1. Ba3ZrTa2O9 (P4/mmm), neutral Ba vacancy (site 1 of 2), 30-atom cell, from the pure elements: WC (remark: doubtful: it includes the strain energy of another functional's geometry) formation energy 2.94 eV
2. Ba3Ge2Si2 (Immm), neutral Ge interstitial, 35-atom cell, from the pure elements: PBEsol (remark: doubtful: two programs disagree under PBEsol) formation energy 0.96 eV
3. In12SnBi3 (P4/mmm), neutral In-on-Bi antisite (site 2 of 2), 32-atom cell, from the pure elements: PET-OMat-S (machine-learned potential) formation energy -0.09 eV
4. SrZnSb2 (P4/nmm), neutral Sb vacancy (8-fold site), 32-atom cell, from the pure elements: OFR2 (remark: doubtful: it includes the strain energy of another functional's geometry) formation energy 1.37 eV
5. WInO4 (Cmmm), neutral In-on-W antisite, 24-atom cell, from the pure elements: PET-MAD-S 1.6 (machine-learned potential) formation energy 0.32 eV
6. tetragonal MnRh4AuGa2 (P4/mmm), neutral Mn-site vacancy, 32-atom cell, from the pure elements: PBEsol formation energy 2.23 eV
7. Mg2BeCdS4 (R3m), neutral Mg-on-Be antisite (site 1 of 2), 64-atom cell, from the pure elements: HSE06 formation energy -1.46 eV
8. hexagonal LaAg3In2 (P6_3/mmc), neutral La-site vacancy, 36-atom cell, from the pure elements: r²SCAN+rVV10 (remark: doubtful) formation energy 3.29 eV
9. tetragonal FeCo2S4 (I4_1/amd), neutral Co-site vacancy, 28-atom cell, from the pure elements: PBEsol formation energy 1.90 eV
10. cubic MgIn7 (Fm-3m), neutral Mg on the In site (next to 12 In), 32-atom cell, Mg-rich: PBEsol formation energy -0.33 eV
11. trigonal NbVC (P3m1), neutral Nb-site vacancy (site 1 of 3), 36-atom cell, from the pure elements: HSE06 (remark: doubtful: it includes the strain energy of another functional's geometry) formation energy 5.15 eV
12. tetragonal Rh2PtIn (I4/mmm), neutral In on the Pt site, 32-atom cell, from the pure elements: PET-MAD-S 1.6 (machine-learned potential) formation energy -0.48 eV